Calculated properties

Calculations on a Zn atom (bonded to 3 O and 1 H; to 4 O without the defect; 1.76 Å from the defect) at an O vacancy holding two H (charge +2; as one H on metal and a hydroxyl; the missing O was bonded to 2 In and 2 Zn; nearest metals Zn at 1.9 Å, Zn at 1.9 Å, In at 2.6 Å, In at 2.9 Å and Zn at 3.3 Å) in amorphous oxide of In and Zn in the atomic ratio 1:5 with r2SCAN meta-GGA (remark: such values missed their lab check; a learned potential made the glass) yield a ⁶⁷Zn NQCC (C_Q) of 22.1 MHz and an asymmetry parameter of the nuclear quadrupole interaction of 0.51.

With LAK on r2SCAN geometries, we obtain for a Zn atom (bonded to 4 O; 3.79 Å from the defect) at an O vacancy (charge 0; the missing O was bonded to 1 In, 1 Ga and 2 Zn; nearest metals Zn at 1.6 Å, Zn at 1.6 Å, In at 2.0 Å, Ga at 2.3 Å and Zn at 3.3 Å) in amorphous mixed oxide of indium, gallium and zinc in the atomic proportions 2:1:3 (remark: such values missed their lab check; a learned potential made the glass) a ⁶⁷Zn NQCC (C_Q) of 19.5 MHz.

Calculations on a Zn atom (neighbours O at 1.87, 1.87 and 1.92 Å; nearest metal Zn at 2.83 Å; 2.45 Å from the defect) at an O vacancy (charge +2; the missing O was bonded to 2 In, 1 Ga and 1 Zn; nearest metals In at 2.3 Å, Zn at 2.5 Å, Ga at 2.8 Å, In at 2.8 Å and Ga at 3.0 Å) in amorphous mixed oxide of indium, gallium and zinc in the atomic proportions 1:1:2 with HSE06 on r2SCAN geometries (remark: such values missed their lab check; a learned potential made the glass) yield a ⁶⁷Zn NQCC (C_Q) of 59.7 MHz and an asymmetry parameter of the nuclear quadrupole interaction of 0.11.

With LAK on r2SCAN geometries, we obtain for a Zn atom (bonded to 4 O at 1.91 to 2.11 Å) in amorphous oxide of Ga and Zn in the atomic ratio 1:1 (pristine structure from quench run 4) (remark: such values missed their lab check; a learned potential made the glass) a ⁶⁷Zn NQCC (C_Q) of -31.1 MHz.

With r2SCAN meta-GGA, we obtain for a Zn atom (bonded to 4 O; 2.88 Å from the defect) at an O vacancy holding two H (charge +2; as one H on metal and a hydroxyl; the missing O was bonded to 1 In and 3 Zn; nearest metals Zn at 1.9 Å, Zn at 2.0 Å, In at 2.2 Å, Zn at 2.2 Å and Zn at 2.8 Å) in amorphous oxide of In and Zn in the atomic ratio 1:2 (remark: such values missed their lab check; a learned potential made the glass) a ⁶⁷Zn NQCC (C_Q) of 35.4 MHz and an asymmetry parameter of the nuclear quadrupole interaction of 0.05.

With HSE06 on r2SCAN geometries, we obtain for a Zn atom (bonded to 4 O; 3.69 Å from the defect) at an O vacancy with one H 2.9 Å away (charge -1; as H on metal; the missing O was bonded to 1 Ga and 3 Zn; the metals nearest to the vacant site are Zn at 1.7 Å, Ga at 1.7 Å, Zn at 1.7 Å, Zn at 2.6 Å and Zn at 2.9 Å) in amorphous mixed oxide of indium, gallium and zinc in the atomic proportions 1:3:6 (remark: such values missed their lab check; a learned potential made the glass; metals trap two of the electrons, and in HSE06 such forms are almost never as stable as charge +1) a ⁶⁷Zn NQCC (C_Q) of -21.3 MHz.

Calculations on a Zn atom (bonded to 4 O; 3.82 Å from the defect) at interstitial H (charge -1; as a hydroxyl; nearest metals Zn at 2.3 Å, Zn at 2.5 Å, Zn at 2.7 Å, In at 2.7 Å and In at 2.7 Å) in amorphous oxide of In and Zn in the atomic ratio 1:3 with LAK on r2SCAN geometries (remark: such values missed their lab check; a learned potential made the glass; it may ionize in a larger cell; metals trap two of the electrons, and in HSE06 such forms are almost never as stable as charge +1) yield a ⁶⁷Zn NQCC (C_Q) of 20.2 MHz.

Calculations on a Zn atom (bonded to 4 O; 3.89 Å from the defect) at an O vacancy holding one H (charge +1; as H on metal; the missing O was bonded to 1 Ga and 3 Zn; nearest metals Ga at 1.7 Å, Zn at 2.2 Å, Zn at 2.3 Å, Zn at 2.6 Å and Zn at 3.4 Å) in amorphous oxide of Ga and Zn in the atomic ratio 1:2 with HSE06 on r2SCAN geometries (remark: such values missed their lab check; a learned potential made the glass) yield a ⁶⁷Zn NQCC (C_Q) of 24.0 MHz.

With LAK on r2SCAN geometries, we obtain for a Zn atom (bonded to 5 O; 3.48 Å from the defect) at an O vacancy (charge +2; the missing O was bonded to 2 In and 2 Zn; nearest metals Zn at 2.1 Å, In at 2.2 Å, In at 2.3 Å, Zn at 2.4 Å and Zn at 3.2 Å) in amorphous mixed oxide of indium, gallium and zinc in the atomic proportions 5:1:6 (remark: such values missed their lab check; a learned potential made the glass) a ⁶⁷Zn NQCC (C_Q) of 11.4 MHz.

With LAK on r2SCAN geometries, we obtain for a Zn atom (bonded to 5 O; 3.18 Å from the defect) at an O vacancy (charge +2; the missing O was bonded to 2 In and 1 Zn; nearest metals Zn at 2.3 Å, In at 2.5 Å, In at 2.9 Å, Zn at 3.2 Å and In at 3.2 Å) in amorphous In-Zn oxide (In:Zn = 5:1) (remark: such values missed their lab check; a learned potential made the glass; the sign means little, as η is near 1) a ⁶⁷Zn NQCC (C_Q) of 11.7 MHz.

Calculations on a Zn atom (neighbours O at 1.83, 1.91 and 2.05 Å; nearest metal Ga at 3.13 Å; 2.4 Å from the defect) at an O vacancy (charge +2; the missing O was bonded to 2 In, 1 Ga and 1 Zn; nearest metals In at 2.3 Å, In at 2.3 Å, Ga at 2.3 Å, Zn at 2.4 Å and Ga at 3.6 Å) in amorphous In-Ga-Zn oxide (In:Ga:Zn = 3:2:1) with HSE06 on r2SCAN geometries (remark: such values missed their lab check; a learned potential made the glass; includes a lasting rearrangement of the glass; the sign means little, as η is near 1) yield a ⁶⁷Zn NQCC (C_Q) of 49.1 MHz and an asymmetry parameter of the nuclear quadrupole interaction of 0.93.

Calculations on a Zn atom (bonded to 4 O at 1.97 to 2.01 Å) in amorphous oxide of In and Zn in the atomic ratio 2:1 (pristine structure from quench run 6) with r2SCAN with semicore states (remark: such values missed their lab check; a learned potential made the glass) yield a ⁶⁷Zn NQCC (C_Q) of -16.2 MHz.

With HSE06 on r2SCAN geometries, we obtain for a Zn atom (bonded to 4 O; 3.88 Å from the defect) at interstitial H (charge -1; as H on metal; nearest metals Zn at 1.6 Å, Ga at 2.6 Å, Zn at 2.7 Å, Zn at 3.0 Å and Ga at 3.0 Å) in amorphous Ga-Zn oxide (Ga:Zn = 1:5) (remark: such values missed their lab check; a learned potential made the glass; usually not the lowest form at this charge; includes a lasting rearrangement of the glass) a ⁶⁷Zn NQCC (C_Q) of 28.1 MHz.

Calculations on a Zn atom (bonded to 3 O and 1 H; to 5 O without the defect; 1.93 Å from the defect) at an O vacancy holding two H (charge 0; as two H on metals; the missing O was bonded to 2 Ga and 2 Zn; nearest metals Ga at 2.2 Å, Ga at 2.4 Å, Zn at 2.5 Å, Zn at 2.6 Å and Ga at 3.6 Å) in amorphous Ga-Zn oxide (Ga:Zn = 2:1) with r2SCAN meta-GGA (remark: such values missed their lab check; a learned potential made the glass) yield a ⁶⁷Zn NQCC (C_Q) of 30.1 MHz and an asymmetry parameter of the nuclear quadrupole interaction of 0.65.

With HSE06 on r2SCAN geometries, we obtain for a Zn atom (bonded to 4 O; 3.18 Å from the defect) at interstitial H (charge +1; as a hydroxyl; nearest metals Zn at 2.4 Å, Zn at 2.4 Å, Zn at 2.7 Å, In at 2.8 Å and Ga at 2.9 Å) in amorphous InGaZnO$_4$ with a low mass density of 5.24 g cm⁻³ (remark: such values missed their lab check; a learned potential made the glass; includes a lasting rearrangement of the glass) a ⁶⁷Zn NQCC (C_Q) of -10.8 MHz.

With r2SCAN meta-GGA, we obtain for a Zn atom (bonded to 4 O; 3.94 Å from the defect) at an O vacancy (charge +2; the missing O was bonded to 3 In and 1 Zn; nearest metals In at 2.2 Å, In at 2.4 Å, Zn at 2.7 Å, In at 2.7 Å and Zn at 2.9 Å) in amorphous mixed oxide of indium, gallium and zinc in the atomic proportions 3:1:1 (remark: such values missed their lab check; a learned potential made the glass) a ⁶⁷Zn NQCC (C_Q) of 14.5 MHz and an asymmetry parameter of the nuclear quadrupole interaction of 0.74.